Calculated properties

When the reaction ZrH3* + F* + H2(g) → ZrH4* + HF(g) at a top Zr atom (originally bonded to 6 F; already out on the surface, 6.4 Å from its lattice site) on fluorinated monoclinic ZrO2(-111), with 18.0 F per nm² (in a rebuilt form of the surface, 1.33 nm² cell) is calculated with rev-vdW-DF2//r²SCAN+rVV10 (remark: not checked against measurements; includes a rearrangement of the surface; the surface has many rebuilt forms, and lower ones may exist; the surface is metastable, as it has a lower form), the reaction energy of the ligand's uptake is 2.09 eV.
When the reaction Zr(OiPr)* + F* + iPrOH(g) → Zr(OiPr)2* + HF(g) at the added Zr atom (originally bonded to 6 F) on β-ZrF4(100) with one added ZrF4 unit (1.54 nm² cell) is calculated with HSE06-D3(BJ)//r²SCAN+rVV10 (remark: not checked against measurements; a state may be metastable), the reaction energy of the ligand's uptake is -0.11 eV.